ωB97X-D3(BJ) gives gaseous WO2Cl2⁺ (doublet, cation of: dichlorodioxotungsten) a stockholder (Hirshfeld) charge on W of 0.93 e, an algebraically smallest Hirshfeld charge of an individual oxygen atom of -0.12 e, a maximum O partial atomic charge (Hirshfeld) of -0.02 e, a per-atom Cl Hirshfeld charge of 0.10 e, a Hirshfeld spin population ρ_spin(W) of -0.10 and a minimum Hirshfeld atomic spin population ρs(O) of 0.27.
HSE06 on r2SCAN geometries predicts that a Zn atom (bonded to 4 O; to 5 O without the defect; 3.26 Å from the defect) at interstitial H (charge -1; as a hydroxyl; nearest metals In at 2.7 Å, In at 2.8 Å, In at 2.8 Å, Ga at 2.9 Å and Zn at 3.3 Å) in amorphous In-Ga-Zn oxide (In:Ga:Zn = 3:1:2) (remark: such values missed their lab check; a learned potential made the glass; it may ionize in a larger cell; metals trap two of the electrons, and in HSE06 such forms are almost never as stable as charge +1) has an electric quadrupole interaction constant C_Q(⁶⁷Zn) of 18.6 MHz.
HSE gives Cu replacing Ga neighboring O replacing As in zinc blende gallium monoarsenide (F4̄3m, #216) (most favourable atomic arrangement for each defect charge) a V_rel (q = -1, EF = VBM) of -20.1 Å³, a relaxation volume at charge -1, Fermi level at the bottom of the conduction band of -39.0 Å³, a dE_f/dε_∥ ((001) biaxial strain, tension positive, charge state -1, EF = E_VBM) of 104 meV/%, a strain derivative of the defect formation energy for uniaxial stress along [110] (tensile strain positive), charge state -1, EF at the VBM, minimum over defect orientations of 26 meV/% and a max. dE_f/dε over orientations (uniaxial stress ∥ [110], tensile ε > 0, q = -1, EF = E_VBM) of 76 meV/%.
r2SCAN molecular dynamics predicts that one impact of a neutral 14 eV Ar atom on graphite(0001) (incident at 60° from the normal, on a line that passes 1.38 Å from C at the top and 1.31 Å from C at the top, slab at 0 K, depths below the host's highest atom, negative above it) (remark: one trajectory, not a mean) has a kinetic energy of the projectile at t = 1.3 fs of 14.03 eV, a kinetic energy of the projectile at t = 9.2 fs of 13.99 eV, a kinetic energy of the projectile at t = 17.1 fs of 13.80 eV, a kinetic energy of the projectile at t = 25.1 fs of 13.24 eV, a kinetic energy of the projectile at t = 33.4 fs of 12.14 eV and a kinetic energy of the projectile at t = 42.1 fs of 10.65 eV.
r²SCAN gives Ni/Si-terminated L12 Ni3Si(100) with a flat, clean surface (primitive surface mesh) (remark: not checked against measurements) a fraction of electron reflection that is interband of 0.10.
DD-PBE0 on HSE06 geometries predicts that N on O's site in cubic Y2O3 (Ia-3) (charge +3, spin 1, about C1 symmetry, nucleus: O with 1 N at 1.26 Å and 3 Y at 2.38 to 2.65 Å, 1.26 Å from the atom with the most spin) (remark: this charge is never the stable one) has a ¹⁷O isotropic hyperfine coupling constant of -24.5 MHz, an anisotropic ¹⁷O hyperfine coupling constant b (A∥ = a + 2b) of 24.1 MHz, a ¹⁷O NQCC of -7.87 MHz and a net unpaired spin inside the atomic Voronoi polyhedron of 0.527 electrons.
r2SCAN+rVV10 gives H₂S on amorphous Si₃N₄ (4.3 F and 4.3 NH per nm²) (non-dissociative adsorption, θ = 0.86 nm⁻²) (remark: one small patch, and a learned potential made the glass; the surface is metastable, as it has a lower form) a surface distortion energy of 0.03 eV, an E_def(adsorbate) of 0.00 eV, an E_int between the deformed adsorbate and surface of -0.45 eV, an Ec^nl contribution to E_ads of -0.13 eV, a change in zero-point energy upon adsorption of 0.06 eV and a highest harmonic vibrational frequency of the adsorbate of 2695 cm^-1.
PBEsol (partly with r2SCAN force constants) + T-matrix and Boltzmann transport predicts that As at an interstitial site in cubic boron monophosphide (N_defect = 1e20 cm^-3, charge state -1, free-carrier scattering omitted) (remark: the same calculation in r2SCAN missed its lab check on dopants that give free carriers; from a small supercell, whose images affect the defect strongly) has a mode-averaged phonon-defect scattering rate at ν = 1.5 THz of 0.45 ns⁻¹, a mode-averaged phonon-defect scattering rate at ν = 2 THz of 1.8 ns⁻¹, a mode-averaged phonon-defect scattering rate at ν = 3 THz of 22 ns⁻¹, a mode-averaged phonon-defect scattering rate at ν = 4 THz of 410 ns⁻¹, a mode-averaged phonon-defect scattering rate at ν = 6 THz of 160 ns⁻¹ and a mode-averaged phonon-defect scattering rate at ν = 8 THz of 150 ns⁻¹.